Relaxed structures from a DFT study of the reaction Si3H8* → SiH3SiH2* + SiH3* on Si-terminated C54-TiSi2(111) precovered with 5.9 I per nm²

They can include metastable forms and reference structures, such as a clean host or a free molecule. Learned potentials proposed many of the starting structures, and made any amorphous part.

A slab (I8Si48Ti24), relaxed in rev-vdW-DF2 with the first 30 atoms held:
80
Lattice="11.8869 0 0 -3.2621 11.4608 0 0 0 25" pbc="T T F"
Si 0.07 2.651 6
Si 6.014 2.651 6
Si 2.945 6.471 6
Si 8.889 6.471 6
Si -0.123 10.292 6
Si 5.82 10.292 6
Si 3.042 1.896 6.934
Si 8.986 1.896 6.934
Si -0.026 5.716 6.934
Si 5.917 5.716 6.934
Si 2.849 9.536 6.934
Si 8.792 9.536 6.934
Ti 5.072 0.384 7.256
Ti 11.016 0.384 7.256
Ti 2.004 4.204 7.256
Ti 7.947 4.204 7.256
Ti -1.065 8.024 7.256
Ti 4.879 8.024 7.256
Ti -0.968 3.448 8.19
Ti 4.975 3.448 8.19
Ti 1.907 7.269 8.19
Ti 7.85 7.269 8.19
Ti -1.162 11.089 8.19
Ti 4.782 11.089 8.19
Si 1.062 1.936 8.512
Si 7.005 1.936 8.512
Si 3.937 5.757 8.512
Si 9.88 5.757 8.512
Si 0.868 9.577 8.512
Si 6.812 9.577 8.512
Si 3.967 1.232 9.432
Si 9.928 1.217 9.44
Si 0.92 5.051 9.44
Si 3.752 8.848 9.447
Si -2.144 8.857 9.442
Si 6.859 5.032 9.458
Si 2.912 3.475 9.736
Si 8.839 3.463 9.709
Si -0.149 7.283 9.705
Si 5.763 7.276 9.717
Si 2.688 11.122 9.729
Si 8.669 11.097 9.717
Si -0.001 2.743 10.517
Si 8.798 6.513 10.503
Si 5.728 10.339 10.48
Si 5.937 2.658 10.646
Si 2.845 6.498 10.601
Si -0.221 10.33 10.569
Ti 1.988 1.143 11.104
Ti 7.995 1.144 11.103
Ti -1.065 5.003 11.082
Ti 4.88 4.955 11.107
Ti 7.746 8.791 11.086
Ti 1.792 8.794 11.163
Ti -1.192 8.08 11.861
Ti 4.97 0.405 12.003
Ti 10.945 0.399 11.979
Ti 7.843 4.143 11.981
Ti 1.9 4.308 11.986
Ti 4.787 7.983 11.98
Si 3.849 2.69 12.155
Si 9.892 2.709 12.232
Si 0.746 6.561 12.189
Si -2.24 10.331 12.155
Si 3.704 10.32 12.237
Si 6.748 6.458 12.287
Si 6.034 10.104 12.82
Si 0.366 2.39 12.858
Si 9.082 6.382 12.858
Si -0.028 10.24 13.116
Si 2.879 6.735 13.181
Si 5.882 3.059 13.253
I 3.024 11.457 14.586
I 9.055 3.795 14.691
I 5.914 7.361 14.688
I 1.407 3.622 14.827
I 7.301 11.279 14.851
I 2.207 7.238 15.604
I -0.611 10.229 15.604
I 5.235 3.529 15.683
